Simulation summary

* alpha-Al2O3 (R-3c), interstitial W, in its lowest form at each charge: r2SCAN (remark: the same atoms are lower as another defect; a doubtful state; not checked against measurements) Ω_rel for q = +4 with EF at the valence-band maximum 26.1 Å^3, V_rel (q = +4, EF = CBM) 57.9 Å^3, linear strain dependence of the formation energy under in-plane biaxial tension on (001), defect charge +4, Fermi level pinned at the valence band edge -239 meV/%, strain derivative of the defect formation energy under uniaxial tension along [100], charge state +4, Fermi level at the VBM -84 meV/%
* Cu (Fm-3m), in biaxial tension in (110), equal strains in the plane, free along its normal: r2SCAN effective elastic constant of the slowest sound wave at a biaxial strain of 6% 3.6 GPa
* bare Ru(0001), reaction HfCp(NMe2)3 → C11H22HfN3* + H* (by C-H scission; HfCp(NMe2)3 = (cyclopentadienyl)tris(dimethylamido)hafnium) at a full inhibitor layer of trichloro(propyl)silane (bound by Si(nPr)Cl3 → SiC3H7Cl* + 2 Cl*; 1.3 per nm²), less one molecule per cell,, 1.57 nm² cell: rev-vdW-DF2//r2SCAN+rVV10 (remark: not checked against measurements; the inhibitors move aside, over an unknown barrier) ETS − E(separated reactants) -2.58 eV, barrier height measured from the adsorbed state 0.38 eV, shift of the transition-state energy by the inhibitor, inhibited less uninhibited surface, each at its best site -0.25 eV, ΔE_rxn (separated reactants → adsorbed products) -3.47 eV
* a free-standing (101) film of 5 cation layers cut from tetragonal (P42/nmc) ZrO2, indexed on a 3.6 × 3.6 × 5.2 Å cell, with 4 H2O taken up on each face per 45 Å² cell: r2SCAN+rVV10 (remark: not checked against measurements) interlayer relaxation between cation layers 1 and 2 relative to the bulk (numbered from the surface, averaged over both faces) 1.1 %, interlayer relaxation between cation layers 2 and 3 relative to the bulk (numbered from the surface, averaged over both faces) 0.4 %
* splitting of chemisorbed CH₃CH₂CHC into adsorbed CH₃CHCHC and a hydrogen adatom on Si-terminated WSi₂(112) with the tetragonal structure: harmonic transition-state theory on optB88-vdW//rev-vdW-DF2 (remark: the same calculation in rev-vdW-DF2 missed its lab check on barriers) log10 of the forward rate constant in s⁻¹ at 200 °C 9.2, log10 of the forward rate constant in s⁻¹ at 300 °C 9.9, log10 of the forward rate constant in s⁻¹ at 400 °C 10.4, log10 of the backward rate constant in site⁻¹ s⁻¹ at 300 °C and unit coverages 3.8
* Ti at the Ru(0001)/bcc Ta(110) coincidence interface, substituting on the most compressed Ru site, one solute atom per 0.76 nm², matched at 6:5 surface cells, rotated by 19.5°, Ta strained by 0.2% and -1.8%: r2SCAN (remark: not checked against measurements; an idealized interface, with no sites tried inside the Ta) energy of the segregated solute minus that of the solute on a substitutional site in bulk Ru 0.03 eV
* quartz (silica) (P3₂21, No. 154), Si-site Au, total magnetic moment 2 μB for q = +1 and 1 μB for q = 0: r2SCAN (remark: one vibration describes it poorly; from an extrapolated curve; such values missed their lab check) electron–phonon coupling strength (Huang–Rhys factor) in charge state +1, from the geometry of charge state 0 25
* a free-standing (11-20) film of 7 cation layers cut from α (corundum, R-3c) Ga2O3, indexed on a 5.0 × 5.0 × 13.4 Å cell, bare: one-shot HSE06 on r2SCAN+rVV10 orbitals and geometries (remark: this method missed its lab check; the k-mesh can miss a band edge) ionization energy from the bulk VBM averaged over both surfaces 9.12 eV
* Al₂La (Fd3̄m, No. 227), interstitial La, displacing one Al atom from its lattice site: RPBE + dilute-defect thermodynamics (remark: not checked against measurements) E_f,eff (low T, stoichiometric composition) 4.06 eV
* 3C-SiC (F-43m), F on C's site, 3C polytype, charge +2, spin 1/2, about C3v symmetry, nucleus: C with 4 Si at 1.87 to 1.89 Å, 4.53 Å from the atom with the most spin, mean of 3 alike: r2SCAN on HSE06 geometries (remark: probably depends on the cell's size) Voronoi atomic spin population ρ 0.005 electrons
* non-crystalline Ta₂O₅ with 4.7 surface OH groups per square nanometer, reaction C5H7O2* + H2O → Hacac + OH* at a full inhibitor layer of acetylacetone (enol) (bound by Hacac + OH* → C5H7O2* + H2O; 3.1 per nm²), in-plane cell area 1.27 nm², pressure of the gas 10 Pa: transition-state theory on r2SCAN+rVV10 (remark: this method missed its lab check on layers' densities and losses; one patch of a glass that a learned potential made; the slab has a lower form; with estimated vibrations) Arrhenius activation energy for product desorption into the gas phase at 250 °C 1.40 eV, log10(A_des / s⁻¹) for the gaseous product at 250 °C 19.6, 250 °C desorption rate constant of the gaseous product, as log10(k/s⁻¹) 6.2
* the gas-phase dissociative electron attachment e⁻ + Al(SiH3) → Al⁻ + SiH3: r2SCAN-D4//ωB97X-D3(BJ) (remark: not checked against measurements) 0 K thermochemical limit for the reaction 1.63 eV
* Ru₂B₃ (P6₃/mmc, No. 194), Fuchs–Sondheimer p = 0, no grain-boundary scattering, averaged over orientations: r2SCAN + a Boltzmann size-effect model (remark: not checked against measurements; its bulk resistivity comes from a calculation that missed its lab check) line resistivity at 295 K (5 nm CD, aspect ratio 1) 37.9 μΩ·cm, line resistivity at 295 K (10 nm CD, aspect ratio 1) 21.7 μΩ·cm, line resistivity at 295 K (20 nm CD, aspect ratio 1) 13.5 μΩ·cm, line resistivity at 295 K (50 nm CD, aspect ratio 1) 8.53 μΩ·cm
* the gas-phase dissociative ionization e⁻ + Ga(OH)2 → Ga(OH)⁺ + OH + 2 e⁻: PBE0-D3(BJ)//ωB97X-D3(BJ) (remark: not checked against measurements) 0 K thermochemical limit for the reaction 11.63 eV
* C₂H₅* fragmentation step giving CH₃* + CH₂* on an Al₃Sc(111) slab with an Al/Sc mixed termination: r2SCAN+rVV10//rev-vdW-DF2 (remark: the same calculation in rev-vdW-DF2 missed its lab check) Ea from the adsorbed reactant 1.92 eV
* Si-H cleavage reaction between the HF₂⁻ anion and SiGe in aqueous media (cluster model: Si(GeH₃)₃-H), 3 extra explicit H2O, [etchant] = 1 M, associative pathway: r2SCAN-D4/SMD//B3LYP-D4 (remark: this method missed its lab check) largest free energy barrier at 25 °C measured from the reactants or any preceding minimum 80.1 kJ mol⁻¹, log10 of the Eyring rate constant per bond (s⁻¹) at 25 °C and 1 M etchant -1.2
* one excess Zn atom in hydrogenated a-SiCN at 39 at.% H, q = 0 e, averaged over the simulation cells: r2SCAN (remark: the glass is a bond-switching model) Bader charge of Zn at the highest-energy point of the migration path 0.41 e, total magnetisation at the diffusion saddle point 0 μ_B, closest-atom distance from Zn in the transition-state configuration for migration 1.74 Å, strain energy of the amorphous host at the migration saddle point 2.35 eV
* amorphous In-Zn oxide (In:Zn = 1:3), O atom (bonded to 2 In and 2 Zn; 3.18 Å from the defect) at an O vacancy holding one H (charge -1; as H on metal; the missing O was bonded to 3 In and 1 Zn; nearest metals In at 1.7 Å, Zn at 2.0 Å, Zn at 2.2 Å, Zn at 2.7 Å and Zn at 3.0 Å): r2SCAN (remark: not checked against measurements; a learned potential made the glass; it may ionize in a larger cell; metals trap two of the electrons, and in HSE06 such forms are almost never as stable as charge +1; without the cell's charged background, about 0.2 eV higher per unit of positive charge; with the core hole its sign may differ) initial-state O 1s core-level shift (CLS) from the mean O binding energy in the defect-free film 0.49 eV, O 1s binding energy shift in the initial-state approximation, relative to the same atom without the defect 0.27 eV
* ordered Hf₀.₅Zr₀.₅O₂ (Pc, No. 7), interstitial N atom, polar orthorhombic phase, alternating Hf and Zr (001) planes, 0 charge state, 3-fold coordinated O site, C1 symmetry: PBEsol at r2SCAN's lattice N–O bond length at the defect 1.345 Å
* gaseous [B(SMe)3]2: PBE0-D3(BJ) dipole moment of the molecule, μ 0.01 D, HOMO eigenvalue -6.66 eV, theoretical E_LUMO − E_HOMO 6.27 eV, E_ZPE 646.1 kJ mol⁻¹, standard entropy S° at 298 K 653 J/(mol K), wavenumber of the strongest IR-active mode in the harmonic approximation 944 cm^-1
* hafnia (Pca2₁, No. 29), complex of Hf-site Si and an interstitial H atom, charge -1, C1 symmetry, local vibrational mode: the 3rd highest of 6, a bend or wag of H across its bond to Si: r2SCAN change in harmonic wavenumber when the defect's silicon-28 atom is replaced by silicon-30 -2.0 cm^-1, harmonic isotopic shift on replacing ¹⁶O with ¹⁸O at a site 1.64 Å from the defect's Si -14.1 cm^-1
* near-interface oxygen vacancy in a-Al₂O₃/a-In₃GaZn₂O₈, 2.1 Å into the amorphous Al2O3 from interface 2, total charge +1, reaction: H in the O vacancy → the vacancy + H on a nearby anion: r2SCAN + harmonic transition-state theory (remark: one path at one site in one model; only H's modes are counted, with one too many at the saddle; no tunnelling; not checked against measurements) forward-rate isotope ratio, H over D, at T = 125 °C 0.8, forward-rate isotope ratio, H over D, at T = 400 °C 0.9
* Si₀.₅Ge₀.₅(100) with Si–OH and Ge–H on every dimer, alternating between the two sides of the row, etch step (*Ge)(*GeH)(*Si)Si(OH) + HCl(g) → (*Ge)(*GeH)(*Si)SiCl + H2O(g) (HCl replacing OH), scission of the 1.66 Å bond at the Si center initially coordinated by one O (1.66 Å), one Si (2.36 Å) and two Ge (2.40, 2.47 Å), 1.22 nm² cell: r2SCAN+rVV10 (remark: one random arrangement of the alloy) change Δp in the outward component of the cell's electric dipole moment from the starting surface to the activated complex -0.19 e Å, Hirshfeld atomic charge q(Si) of the reacting atom at the TS 0.16 e, Hirshfeld atomic charge q(O) of the reacting atom at the TS -0.14 e, Hirshfeld atomic charge q(Cl) of the reacting atom at the TS -0.23 e, Hirshfeld atomic charge q(H) of the reacting atom at the TS 0.14 e, shift in the out-of-plane dipole per cell relative to the pre-step surface (positive toward vacuum, after reaction and loss of any volatile product) -0.14 e Å
* protonolysis channel of the gas-phase Rh(CH₂CHCH₂)₃ + CH₃CH(CH₃)OH reaction leading to Rh(CH₃CH(CH₃)O)(CH₂CHCH₂)₂ + CH₃CHCH₂: r2SCAN-D4//ωB97X-D3(BJ) (remark: the same calculation in ωB97M-V missed its lab check on activation energies; the saddle lies below the separated products) ΔH‡(298 K) relative to separated reactants on the singlet surface 30.8 kJ mol⁻¹